First-principles data

When the reaction [C5H13O2Si]* + MoCl5 → Cl* + [C5H13O2Si]MoCl4* at a full inhibitor layer of trimethoxy(propyl)silane (bound by Si(nPr)(OMe)3 + H* → SiC5H13O2* + CH4O; 2.5 per nm²) on amorphous HfO2 with 6.7 OH per nm² (1.19 nm² cell, gas at 10 Pa) is calculated with transition-state theory on rev-vdW-DF2//r²SCAN+rVV10 (remark: not checked against measurements; an unconfirmed saddle; its electronic state is in doubt; one patch of a glass that a learned potential made; the product can fall back, so it assumes a further step that takes 1 s; with estimated vibrations), the log10 of the net turnover frequency in s⁻¹ at 250 °C, neglecting competing reactions is -21.2, the log10 of the net turnover frequency in s⁻¹ at 400 °C, neglecting competing reactions is -19.5 and the log10 of the net turnover frequency in s⁻¹ at 550 °C, neglecting competing reactions is -18.4.
We ran transition-state theory on r²SCAN+rVV10 on the reaction O-[C3H9Si]* + Ru(EtCp)(NC4H4) → O-Ru(NC4H4)* + [C3H9Si]EtCp (Ru(EtCp)(NC4H4) = (ethylcyclopentadienyl)(pyrrolyl)ruthenium) at a full inhibitor layer of (dimethylamino)trimethylsilane (bound by SiMe3(NMe2) + H* → SiC3H9* + C2H7N; 2.8 per nm²), less one molecule per cell, on a-SiO2 with a surface OH coverage of 4.1 per nm² (1.45 nm² cell, gas at 10 Pa) (remark: not checked against measurements; a higher saddle may lie on the way; from a constrained structure, not a true saddle; one patch of a glass that a learned potential made; the slab has a lower form; with estimated vibrations) and found that its log10 of the net turnover frequency in s⁻¹ at 150 °C, neglecting competing reactions is -40.6, its log10 of the net turnover frequency in s⁻¹ at 250 °C, neglecting competing reactions is -33.3 and its log10 of the net turnover frequency in s⁻¹ at 350 °C, neglecting competing reactions is -28.3.
We ran transition-state theory on rev-vdW-DF2//r²SCAN+rVV10 on the reaction C9H13O3Si* + H2 → SiPh(OMe)3 + H* at a full inhibitor layer of trimethoxy(phenyl)silane (bound by SiPh(OMe)3 → SiC9H13O3* + ½ H2; 1.3 per nm²) on bare W(110) slab (1.48 nm² cell, gas at 10 Pa) (remark: r2SCAN+rVV10 missed its lab check on layers' densities and losses; some of the layer's molecules broke further as it was packed; the loss may only thin the layer) and found that its log10 of the net turnover frequency in s⁻¹ at 150 °C, neglecting competing reactions is -19.2, its log10 of the net turnover frequency in s⁻¹ at 250 °C, neglecting competing reactions is -11.4, its log10 of the net turnover frequency in s⁻¹ at 350 °C, neglecting competing reactions is -7.4 and its log10 of the net turnover frequency in s⁻¹ at 450 °C, neglecting competing reactions is -4.8.
When the reaction [C3H7O]* + MoO2Cl2 → Cl* + [C3H7O]MoO2Cl at a full inhibitor layer of isopropanol (bound by iPrOH → C3H7O* + ½ H2; 5.0 per nm²), less one molecule per cell, on TiN (100), bare (1.78 nm² cell, gas at 10 Pa) is calculated with transition-state theory on optB88-vdW//r²SCAN+rVV10 (remark: not checked against measurements; in the adsorbed product the ligand only bridges to the surface; with estimated vibrations), the log10 of the net turnover frequency in s⁻¹ at 250 °C, neglecting competing reactions is 4.2, the log10 of the net turnover frequency in s⁻¹ at 400 °C, neglecting competing reactions is 4.1 and the log10 of the net turnover frequency in s⁻¹ at 550 °C, neglecting competing reactions is 3.7.
We ran transition-state theory on optB88-vdW//r²SCAN+rVV10 on the reaction Ru(tmm)(CO)3 → C7H5O3Ru* + H* (by C-H scission; Ru(tmm)(CO)3 = tricarbonyl(trimethylenemethane)ruthenium) at a full inhibitor layer of (dimethylamino)dimethyl(octyl)silane (bound by SiMe2(nOct)(NMe2) → SiC12H28N* + ½ H2; 1.9 per nm²), less one molecule per cell, on bare Ru(0001) (1.57 nm² cell, gas at 10 Pa) (remark: not checked against measurements; assumes that the H is carried off; from a constrained structure, not a true saddle; the reference layer relaxed to a lower form; the top may be a constrained point on the way into the layer; with estimated vibrations) and found that its log10 of the net turnover frequency in s⁻¹ at 150 °C, neglecting competing reactions is 2.9, its log10 of the net turnover frequency in s⁻¹ at 250 °C, neglecting competing reactions is 2.1 and its log10 of the net turnover frequency in s⁻¹ at 350 °C, neglecting competing reactions is 1.6.
When the reaction HfI4 → HfI3* + I* at a full inhibitor layer of acetic acid (bound by AcOH → C2H3O2* + ½ H2; 6.7 per nm²), less one molecule per cell, on bare Cu(111) slab (1.48 nm² cell, gas at 10 Pa) is calculated with transition-state theory on rev-vdW-DF2//r²SCAN+rVV10 (remark: not checked against measurements; from a constrained structure, not a true saddle; the inhibitors move aside, over an unknown barrier; the top may be a constrained point on the way into the layer; with estimated vibrations), the log10 of the net turnover frequency in s⁻¹ at 150 °C, neglecting competing reactions is -4.7, the log10 of the net turnover frequency in s⁻¹ at 250 °C, neglecting competing reactions is -4.0 and the log10 of the net turnover frequency in s⁻¹ at 350 °C, neglecting competing reactions is -3.5.